Computed values

In1 N6 Sc4 Y1 (C2/m, No. 12) (biaxially strained by +2.4% in the (001) plane, cell otherwise fixed) was studied in r2SCAN, where its nearest-neighbor distance averaged over all atoms equals 2.274 Å, its minimum first-shell coordination distance d_min of Y equals 2.343 Å and its maximum first-shell Y–neighbour separation r_max equals 2.416 Å.

cubic perovskite BaNbO3 (Pm-3m) (-3% biaxial strain in the (001) plane, other dimensions held) was studied in PBEsol, where its nearest-neighbor distance averaged over all atoms equals 2.154 Å, its minimum first-shell coordination distance d_min of Nb equals 1.978 Å and its maximum first-shell Nb–neighbour separation r_max equals 2.040 Å.

A sheet of I1 N1 Zn2 was studied in PBE, where its nearest-neighbor distance averaged over all atoms equals 2.165 Å, its distance between the outermost atomic planes equals 3.811 Å, its lattice constant a equals 3.657 Å and its ⟨dNN⟩ (I site, 3-fold coordination) equals 2.732 Å.

Within PBE, a sheet of Al1 Sb1 Se2 Te1 (using the SbGaSe2Te cell parameters) is found to have a nearest-neighbor distance averaged over all atoms of 2.685 Å, a distance between the outermost atomic planes of 6.825 Å and a ⟨dNN⟩ (Al site, 3-fold coordination) of 2.535 Å.

SrZnTaO4 (I4mm) (on the lattice of SrZnRuO4) was studied in PBEsol, where its nearest-neighbor distance averaged over all atoms equals 1.938 Å and its ⟨dNN⟩ (Ta site, 6-fold coordination) equals 1.956 Å.

ordered Ba0.5Ca0.5RuO3 (I-42m, No. 121) (using the SrCaRu2O6 cell parameters) was studied in r2SCAN, where its nearest-neighbor distance averaged over all atoms equals 2.086 Å and its ⟨dNN⟩ (Ba site, 8-fold coordination) equals 2.684 Å.

Co1 Ni3 Si8 (C2/m, No. 12) (biaxially strained by +2% in the (100) plane, cell otherwise fixed) was studied in PBEsol, where its nearest-neighbor distance averaged over all atoms equals 2.325 Å, its minimum first-shell coordination distance d_min of Ni equals 2.318 Å and its maximum first-shell Ni–neighbour separation r_max equals 2.375 Å.

rhombohedral Sb (R-3m) (+2.25% biaxial strain in the (0001) plane, other dimensions held) was studied in PBEsol, where its nearest-neighbor distance averaged over all atoms equals 2.961 Å, its minimum first-shell coordination distance d_min of Sb equals 2.961 Å and its maximum first-shell Sb–neighbour separation r_max equals 3.357 Å.